{"compound": "wurtzite AlN", "space_group": "P63mc", "system": "Ca on Al's site next to Mg on Al's site, in its lowest form at each charge", "method": "DFT (r2SCAN)", "remark": "the spin is unsure; not checked against measurements", "lowest principal value of the elastic dipole (positive if it expands the crystal) (charge 0) [eV]": 16.5, "middle principal value of the elastic dipole (positive if it expands the crystal) (charge 0) [eV]": 24.7, "highest principal value of the elastic dipole (positive if it expands the crystal) (charge 0) [eV]": 25.2}
{"compound": "zinc-blende gallium phosphide", "system": "platinum on the gallium site, most stable configuration of each charge state", "method": "hybrid DFT (HSE06)", "remark": "the spin is unsure; not checked against measurements", "lowest principal value of the elastic dipole (positive if it expands the crystal) (charge +1, Fermi level at the valence band top) [eV]": -4.5, "middle principal value of the elastic dipole (positive if it expands the crystal) (charge +1, Fermi level at the valence band top) [eV]": -4.5, "highest principal value of the elastic dipole (positive if it expands the crystal) (charge +1, Fermi level at the valence band top) [eV]": 6.1}
{"compound": "monoclinic hafnium oxide", "system": "defect pair of zirconium on the hafnium site and sulfur on the oxygen site, most stable configuration of each charge state", "method": "hybrid DFT (HSE06)", "remark": "the supercell may bias an open shell's anisotropy; not checked against measurements", "lowest principal value of the elastic dipole (positive if it expands the crystal) (charge -1, Fermi level at the valence band top) [eV]": 1.1, "middle principal value of the elastic dipole (positive if it expands the crystal) (charge -1, Fermi level at the valence band top) [eV]": 12.2, "highest principal value of the elastic dipole (positive if it expands the crystal) (charge -1, Fermi level at the valence band top) [eV]": 22.7}
{"compound": "β-gallium oxide", "system": "defect pair of germanium on the gallium site and iron on the gallium site, most stable configuration of each charge state", "method": "DFT (r2SCAN)", "remark": "the pair may not be bound; the supercell may bias an open shell's anisotropy; not checked against measurements", "lowest principal value of the elastic dipole (positive if it expands the crystal) (charge +2, Fermi level at the valence band top) [eV]": -3.8, "middle principal value of the elastic dipole (positive if it expands the crystal) (charge +2, Fermi level at the valence band top) [eV]": -3.1, "highest principal value of the elastic dipole (positive if it expands the crystal) (charge +2, Fermi level at the valence band top) [eV]": 2.5}
{"compound": "cubic boron nitride", "system": "defect pair of a boron vacancy and sulfur on the nitrogen site, most stable configuration of each charge state", "method": "DD-r²SCAN", "remark": "not checked against measurements", "lowest principal value of the elastic dipole (positive if it expands the crystal) (charge -1, Fermi level at the valence band top) [eV]": -4.6, "middle principal value of the elastic dipole (positive if it expands the crystal) (charge -1, Fermi level at the valence band top) [eV]": 26.6, "highest principal value of the elastic dipole (positive if it expands the crystal) (charge -1, Fermi level at the valence band top) [eV]": 26.6}
{"compound": "carbon (C)", "space_group": "Fd-3m, No. 227", "system": "defect pair of a carbon vacancy and indium on a lattice site, lowest-energy structure on the migration pathway", "method": "DFT (PBEsol)", "remark": "depends on the cell's size; the same calculation in r2SCAN missed its lab check", "lowest principal value of the elastic dipole (positive if it expands the crystal) (charge -2, Fermi level at the valence band top) [eV]": 5.4, "middle principal value of the elastic dipole (positive if it expands the crystal) (charge -2, Fermi level at the valence band top) [eV]": 42.9, "highest principal value of the elastic dipole (positive if it expands the crystal) (charge -2, Fermi level at the valence band top) [eV]": 42.9}
{"compound": "CuAu-I ordered As2GaIn", "space_group": "P-4m2, No. 115", "system": "defect pair of a gallium vacancy and sulfur on the arsenic site, ordered phase of the alloy, minimum-energy defect configuration at each q", "method": "HSEsol", "remark": "not checked against measurements", "lowest principal value of the elastic dipole (positive if it expands the crystal) (charge -1, Fermi level at the valence band top) [eV]": -11.5, "middle principal value of the elastic dipole (positive if it expands the crystal) (charge -1, Fermi level at the valence band top) [eV]": -7.5, "highest principal value of the elastic dipole (positive if it expands the crystal) (charge -1, Fermi level at the valence band top) [eV]": -3.0}
{"compound": "3C-silicon carbide", "space_group": "F-43m, No. 216", "system": "defect pair of a silicon vacancy and antimony on the silicon site, lowest-energy structure on the migration pathway", "method": "DFT (PBEsol)", "remark": "not checked against measurements", "lowest principal value of the elastic dipole (positive if it expands the crystal) (charge 0) [eV]": -22.8, "middle principal value of the elastic dipole (positive if it expands the crystal) (charge 0) [eV]": 3.4, "highest principal value of the elastic dipole (positive if it expands the crystal) (charge 0) [eV]": 12.1}
{"compound": "diamond-cubic germanium", "space_group": "Fd-3m, No. 227", "system": "defect pair of nitrogen on a lattice site and bismuth on a lattice site, most stable configuration of each charge state", "method": "DFT (r2SCAN)", "lowest principal value of the elastic dipole (positive if it expands the crystal) (charge 0) [eV]": -9.0, "middle principal value of the elastic dipole (positive if it expands the crystal) (charge 0) [eV]": -9.0, "highest principal value of the elastic dipole (positive if it expands the crystal) (charge 0) [eV]": 8.7}
{"compound": "diamond cubic silicon", "system": "defect pair of indium on a lattice site and gold on a lattice site, most stable configuration of each charge state", "method": "hybrid DFT (HSE06)", "remark": "the spin is unsure", "lowest principal value of the elastic dipole (positive if it expands the crystal) (charge 0) [eV]": 1.8, "middle principal value of the elastic dipole (positive if it expands the crystal) (charge 0) [eV]": 12.6, "highest principal value of the elastic dipole (positive if it expands the crystal) (charge 0) [eV]": 12.6}
{"compound": "zinc-blende indium phosphide", "system": "defect pair of a phosphorus antisite on the indium site and cadmium on the indium site, most stable configuration of each charge state", "method": "DD-r²SCAN", "lowest principal value of the elastic dipole (positive if it expands the crystal) (charge +1, Fermi level at the valence band top) [eV]": -7.4, "middle principal value of the elastic dipole (positive if it expands the crystal) (charge +1, Fermi level at the valence band top) [eV]": -6.9, "highest principal value of the elastic dipole (positive if it expands the crystal) (charge +1, Fermi level at the valence band top) [eV]": -6.5}
{"compound": "wurtzite GaN", "space_group": "P63mc", "system": "Li on Ga's site next to Mn on Ga's site, in its lowest form at each charge", "method": "DD-r²SCAN", "remark": "not checked against measurements", "lowest principal value of the elastic dipole (positive if it expands the crystal) (charge -1, Fermi level at the valence band top) [eV]": -1.1, "middle principal value of the elastic dipole (positive if it expands the crystal) (charge -1, Fermi level at the valence band top) [eV]": -0.1, "highest principal value of the elastic dipole (positive if it expands the crystal) (charge -1, Fermi level at the valence band top) [eV]": 4.2}